Relaxed structures from a DFT study of the ligand transfer Cl* + Hacac → acac* + HCl, which hands acac to a top La atom (originally bonded to 8 Cl) on LaCl3(10-10)

They can include metastable forms and reference structures, such as a clean host or a free molecule. Learned potentials proposed many of the starting structures, and made any amorphous part.

A slab (C5Cl72H8La24O2), relaxed in r2SCAN+rVV10 with the first 24 atoms held:
111
Lattice="14.9225 0 0 7.4612 13.1115 0 0 0 30" pbc="T T F"
Cl 4.605 1.092 6.001
Cl 12.065 1.092 6
Cl 4.604 5.463 6
Cl 12.065 5.463 6
Cl 12.065 9.834 6
Cl 19.526 9.833 6
Cl 1.692 1.092 7.38
Cl 9.152 1.092 7.381
Cl 9.153 5.463 7.381
Cl 16.614 5.463 7.381
Cl 9.153 9.833 7.381
Cl 16.614 9.833 7.381
La 3.735 3.277 7.649
La 11.196 3.277 7.649
La 11.196 7.648 7.649
La 18.657 7.647 7.649
La 11.196 12.018 7.649
La 18.657 12.018 7.649
Cl 6.613 3.278 7.957
Cl 14.074 3.277 7.956
Cl 6.613 7.648 7.957
Cl 14.074 7.648 7.956
Cl 14.074 12.018 7.957
Cl 21.535 12.018 7.956
Cl 4.499 1.092 9.486
Cl 11.957 1.093 9.478
Cl 4.498 5.457 9.484
Cl 11.958 5.464 9.485
Cl 11.959 9.839 9.486
Cl 19.419 9.831 9.485
La 7.432 1.093 9.78
La 14.885 1.093 9.764
La 7.431 5.454 9.772
La 14.885 5.463 9.764
La 7.424 9.832 9.764
La 14.893 9.842 9.772
Cl 1.93 3.275 9.97
Cl 9.402 3.275 9.972
Cl 9.396 7.647 9.971
Cl 16.856 7.648 9.97
Cl 9.39 12.021 9.971
Cl 16.863 12.022 9.973
Cl 6.301 3.27 11.399
Cl 13.728 3.268 11.378
Cl 6.286 7.63 11.371
Cl 13.744 7.661 11.372
Cl 13.765 12.029 11.399
Cl 21.186 12.03 11.376
Cl 1.149 1.094 12.475
Cl 8.65 1.098 12.494
Cl 8.639 5.453 12.483
Cl 16.081 5.454 12.459
Cl 8.621 9.839 12.458
Cl 16.1 9.84 12.477
Cl 12.961 5.487 13.841
Cl 20.422 9.794 13.827
Cl 5.539 1.094 13.913
Cl 5.519 5.441 13.888
Cl 12.983 9.858 13.878
Cl 12.963 1.101 13.971
La 7.518 3.267 14.121
La 14.914 3.279 14.069
La 7.471 7.645 14.067
La 14.933 7.648 14.063
La 7.453 12.016 14.056
La 14.988 12.034 14.121
Cl 17.87 7.616 14.347
Cl 10.406 7.677 14.346
Cl 2.936 3.26 14.376
Cl 10.4 12.038 14.372
Cl 17.874 12.038 14.44
Cl 10.415 3.264 14.46
Cl 0.807 1.087 15.931
Cl 8.278 5.495 15.908
Cl 15.756 5.466 15.883
Cl 8.299 9.834 15.883
Cl 15.738 9.792 15.892
Cl 8.327 1.108 15.969
La 3.702 1.092 16.197
La 3.707 5.452 16.192
La 11.153 5.5 16.174
La 11.18 9.845 16.178
La 18.618 9.796 16.165
Cl 13.216 3.39 16.432
Cl 20.671 11.896 16.382
La 11.261 1.106 16.481
Cl 5.736 3.278 16.502
Cl 5.75 7.649 16.469
Cl 13.204 7.652 16.463
Cl 13.209 12.021 16.496
Cl 2.809 3.259 17.875
Cl 10.322 3.448 17.942
Cl 17.759 7.603 17.853
Cl 10.291 7.714 17.859
Cl 17.649 11.879 17.864
Cl 10.286 12.022 17.877
O 12.499 0.861 18.566
H 14.863 2.707 18.726
H 19.74 12.08 19.04
H 7.718 10.074 19.108
C 13.604 1.053 19.164
H 13.254 3.151 19.325
C 14.072 2.444 19.436
O 20.301 11.343 19.364
C 21.519 11.772 19.63
C 21.889 13.094 19.59
H 0.5 0.229 19.936
C 7.525 10.68 20
H 14.506 2.509 20.434
H 8.472 11.062 20.368
H 7.06 10.025 20.739

A slab (C5Cl72H8La24O2), relaxed in r2SCAN+rVV10 with the first 24 atoms held:
111
Lattice="14.9225 0 0 7.4612 13.1115 0 0 0 30" pbc="T T F"
Cl 4.605 1.092 6.001
Cl 12.065 1.092 6
Cl 4.604 5.463 6
Cl 12.065 5.463 6
Cl 12.065 9.834 6
Cl 19.526 9.833 6
Cl 1.692 1.092 7.38
Cl 9.152 1.092 7.381
Cl 9.153 5.463 7.381
Cl 16.614 5.463 7.381
Cl 9.153 9.833 7.381
Cl 16.614 9.833 7.381
La 3.735 3.277 7.649
La 11.196 3.277 7.649
La 11.196 7.648 7.649
La 18.657 7.647 7.649
La 11.196 12.018 7.649
La 18.657 12.018 7.649
Cl 6.613 3.278 7.957
Cl 14.074 3.277 7.956
Cl 6.613 7.648 7.957
Cl 14.074 7.648 7.956
Cl 14.074 12.018 7.957
Cl 21.535 12.018 7.956
Cl 4.5 1.092 9.486
Cl 11.957 1.092 9.479
Cl 4.499 5.458 9.485
Cl 11.958 5.464 9.485
Cl 11.96 9.838 9.485
Cl 19.419 9.832 9.485
La 7.433 1.092 9.778
La 14.886 1.092 9.768
La 7.431 5.456 9.77
La 14.885 5.461 9.766
La 7.424 9.835 9.766
La 14.892 9.84 9.77
Cl 1.931 3.276 9.969
Cl 9.401 3.275 9.97
Cl 9.395 7.649 9.969
Cl 16.856 7.647 9.969
Cl 9.392 12.02 9.969
Cl 16.862 12.021 9.97
Cl 6.303 3.269 11.396
Cl 13.729 3.267 11.384
Cl 6.285 7.638 11.375
Cl 13.746 7.658 11.375
Cl 13.765 12.026 11.396
Cl 21.19 12.029 11.384
Cl 1.146 1.092 12.469
Cl 8.654 1.092 12.491
Cl 8.646 5.456 12.472
Cl 16.085 5.451 12.459
Cl 8.624 9.845 12.459
Cl 16.107 9.84 12.472
Cl 12.972 5.479 13.848
Cl 20.434 9.817 13.849
Cl 5.547 1.092 13.907
Cl 5.53 5.442 13.877
Cl 12.991 9.854 13.877
Cl 12.967 1.092 13.981
La 7.525 3.271 14.111
La 14.92 3.281 14.081
La 7.485 7.648 14.063
La 14.946 7.648 14.063
La 7.459 12.015 14.081
La 14.986 12.025 14.111
Cl 17.882 7.62 14.341
Cl 10.421 7.676 14.341
Cl 2.95 3.267 14.367
Cl 10.426 3.264 14.438
Cl 10.412 12.029 14.367
Cl 17.887 12.032 14.438
Cl 0.837 1.092 15.866
Cl 8.291 5.501 15.887
Cl 15.768 5.468 15.881
Cl 8.307 9.828 15.881
Cl 15.752 9.795 15.887
Cl 8.323 1.092 15.963
La 3.715 1.093 16.191
La 3.721 5.452 16.181
La 11.174 5.5 16.17
La 11.182 9.844 16.181
La 18.635 9.796 16.17
La 11.225 1.092 16.429
Cl 5.759 3.279 16.491
Cl 13.231 3.376 16.493
Cl 5.759 7.64 16.459
Cl 13.22 7.656 16.459
Cl 20.693 11.92 16.493
Cl 13.22 12.018 16.491
Cl 2.838 3.264 17.87
Cl 10.239 3.453 17.885
Cl 17.773 7.604 17.852
Cl 10.312 7.692 17.852
Cl 17.7 11.842 17.885
Cl 10.299 12.033 17.87
H 14.086 1.101 18.361
O 12.385 1.093 18.563
O 14.965 1.106 18.818
C 12.307 1.094 19.837
H 10.411 0.21 20.129
C 14.743 1.106 20.107
H 10.404 1.966 20.127
C 10.96 1.09 20.471
H 1.674 0.259 20.64
C 13.467 1.1 20.637
H 1.636 2.011 20.673
C 1.058 1.117 20.919
H 11.018 1.091 21.556
H 13.357 1.101 21.711
H 0.846 1.093 21.984

A slab (C5Cl72H8La24O2), relaxed in r2SCAN+rVV10 with the first 24 atoms held:
111
Lattice="14.9225 0 0 7.4612 13.1115 0 0 0 30" pbc="T T F"
Cl 4.605 1.092 6.001
Cl 12.065 1.092 6
Cl 4.604 5.463 6
Cl 12.065 5.463 6
Cl 12.065 9.834 6
Cl 19.526 9.833 6
Cl 1.692 1.092 7.38
Cl 9.152 1.092 7.381
Cl 9.153 5.463 7.381
Cl 16.614 5.463 7.381
Cl 9.153 9.833 7.381
Cl 16.614 9.833 7.381
La 3.735 3.277 7.649
La 11.196 3.277 7.649
La 11.196 7.648 7.649
La 18.657 7.647 7.649
La 11.196 12.018 7.649
La 18.657 12.018 7.649
Cl 6.613 3.278 7.957
Cl 14.074 3.277 7.956
Cl 6.613 7.648 7.957
Cl 14.074 7.648 7.956
Cl 14.074 12.018 7.957
Cl 21.535 12.018 7.956
Cl 4.5 1.092 9.486
Cl 11.957 1.092 9.479
Cl 4.498 5.458 9.485
Cl 11.958 5.464 9.485
Cl 11.96 9.838 9.485
Cl 19.419 9.832 9.485
La 7.433 1.092 9.778
La 14.886 1.092 9.768
La 7.431 5.456 9.771
La 14.885 5.461 9.765
La 7.424 9.834 9.765
La 14.892 9.839 9.77
Cl 1.93 3.276 9.97
Cl 9.401 3.276 9.97
Cl 9.394 7.649 9.969
Cl 16.856 7.647 9.969
Cl 9.391 12.02 9.97
Cl 16.863 12.02 9.97
Cl 6.304 3.27 11.396
Cl 13.731 3.268 11.384
Cl 6.283 7.639 11.375
Cl 13.745 7.657 11.375
Cl 13.765 12.026 11.396
Cl 21.192 12.027 11.384
Cl 1.148 1.092 12.471
Cl 8.655 1.092 12.487
Cl 8.644 5.457 12.472
Cl 16.084 5.454 12.459
Cl 8.623 9.842 12.459
Cl 16.105 9.838 12.472
Cl 5.549 1.092 13.9
Cl 5.528 5.442 13.877
Cl 12.972 5.476 13.855
Cl 20.433 9.82 13.856
Cl 12.989 9.854 13.877
Cl 12.974 1.092 13.969
La 7.527 3.271 14.111
La 14.924 3.284 14.078
La 7.48 7.648 14.065
La 14.941 7.648 14.065
La 7.463 12.013 14.078
La 14.989 12.025 14.111
Cl 17.878 7.621 14.345
Cl 10.417 7.675 14.345
Cl 2.951 3.268 14.36
Cl 10.43 3.266 14.431
Cl 10.412 12.028 14.36
Cl 17.891 12.03 14.431
Cl 0.842 1.092 15.879
Cl 8.286 5.5 15.887
Cl 15.765 5.465 15.882
Cl 8.304 9.831 15.882
Cl 15.747 9.795 15.887
Cl 8.33 1.093 15.954
La 3.725 1.092 16.183
La 3.719 5.452 16.18
La 11.164 5.496 16.18
La 11.18 9.844 16.18
La 18.626 9.801 16.18
La 11.247 1.092 16.408
Cl 5.756 3.279 16.491
Cl 13.23 3.368 16.493
Cl 5.754 7.641 16.462
Cl 13.216 7.655 16.462
Cl 20.691 11.929 16.495
Cl 13.218 12.017 16.49
Cl 2.822 3.254 17.855
Cl 10.237 3.449 17.883
Cl 17.767 7.6 17.853
Cl 10.305 7.696 17.853
Cl 17.693 11.846 17.881
Cl 10.284 12.042 17.855
H 14.673 0.24 18.507
H 14.663 1.989 18.512
O 12.141 1.085 18.655
C 14.473 1.112 19.134
C 13.046 1.102 19.551
H 10.727 1.06 19.651
H 15.152 1.114 19.983
O 10.374 1.065 20.575
C 12.709 1.11 20.923
C 11.409 1.094 21.38
H 13.507 1.13 21.65
C 11.045 1.102 22.817
H 10.465 0.207 23.047
H 10.402 1.96 23.021
H 11.925 1.142 23.453

A slab (C5Cl71H7La24O2), relaxed in r2SCAN+rVV10 with the first 24 atoms held:
109
Lattice="14.9225 0 0 7.4612 13.1115 0 0 0 30" pbc="T T F"
Cl 4.605 1.092 6.001
Cl 12.065 1.092 6
Cl 4.604 5.463 6
Cl 12.065 5.463 6
Cl 12.065 9.834 6
Cl 19.526 9.833 6
Cl 1.692 1.092 7.38
Cl 9.152 1.092 7.381
Cl 9.153 5.463 7.381
Cl 16.614 5.463 7.381
Cl 9.153 9.833 7.381
Cl 16.614 9.833 7.381
La 3.735 3.277 7.649
La 11.196 3.277 7.649
La 11.196 7.648 7.649
La 18.657 7.647 7.649
La 11.196 12.018 7.649
La 18.657 12.018 7.649
Cl 6.613 3.278 7.957
Cl 14.074 3.277 7.956
Cl 6.613 7.648 7.957
Cl 14.074 7.648 7.956
Cl 14.074 12.018 7.957
Cl 21.535 12.018 7.956
Cl 4.502 1.095 9.485
Cl 11.955 1.092 9.479
Cl 4.502 5.46 9.485
Cl 11.955 5.463 9.479
Cl 11.957 9.839 9.486
Cl 19.418 9.827 9.485
La 7.435 1.098 9.778
La 14.885 1.095 9.767
La 7.435 5.457 9.778
La 14.885 5.46 9.767
La 7.426 9.831 9.764
La 14.887 9.836 9.765
Cl 1.931 3.277 9.968
Cl 9.402 3.277 9.974
Cl 9.398 7.643 9.974
Cl 16.854 7.644 9.968
Cl 9.392 12.022 9.969
Cl 16.859 12.023 9.975
Cl 6.304 3.277 11.4
Cl 13.722 3.278 11.376
Cl 6.298 7.628 11.388
Cl 13.731 7.651 11.367
Cl 13.759 12.038 11.388
Cl 21.192 12.016 11.367
Cl 1.141 1.108 12.465
Cl 8.654 1.112 12.51
Cl 8.654 5.443 12.51
Cl 16.063 5.447 12.465
Cl 8.619 9.844 12.454
Cl 16.081 9.822 12.454
Cl 5.535 1.108 13.901
Cl 12.953 1.068 13.863
Cl 5.535 5.447 13.9
Cl 12.952 5.487 13.863
Cl 20.437 9.805 13.852
Cl 12.976 9.862 13.852
La 7.498 3.277 14.132
La 14.88 3.278 14.098
La 14.922 7.642 14.058
La 7.494 7.65 14.091
La 7.46 12.025 14.058
La 14.956 12.016 14.092
Cl 17.863 7.597 14.331
Cl 10.404 7.721 14.347
Cl 17.865 11.945 14.348
Cl 10.402 12.069 14.331
Cl 2.925 3.277 14.363
Cl 10.371 3.278 14.608
Cl 0.801 1.091 15.894
Cl 15.725 5.464 15.893
Cl 15.737 9.792 15.865
Cl 8.276 9.874 15.864
Cl 8.306 1.062 15.974
Cl 8.305 5.493 15.973
La 11.2 0.953 16.247
La 3.688 1.113 16.188
La 3.689 5.443 16.188
La 11.2 5.601 16.245
La 18.623 9.752 16.161
La 11.162 9.914 16.161
Cl 5.747 3.278 16.504
Cl 13.167 3.277 16.459
Cl 5.748 7.629 16.479
Cl 13.215 7.718 16.484
Cl 20.677 11.949 16.486
Cl 13.208 12.037 16.479
Cl 17.735 7.587 17.848
Cl 10.272 12.08 17.848
Cl 2.813 3.278 17.858
Cl 10.255 7.897 17.853
Cl 17.717 11.768 17.854
O 11.076 1.855 18.323
O 11.079 4.697 18.32
C 11.451 2.025 19.532
C 11.455 4.528 19.529
H 12.55 0.231 19.805
H 12.567 6.316 19.797
C 11.6 3.277 20.135
H 10.884 0.14 20.326
C 11.762 0.79 20.317
C 11.774 5.764 20.31
H 10.901 6.42 20.317
H 11.922 3.277 21.167
H 12.075 1.008 21.334
H 12.086 5.546 21.328
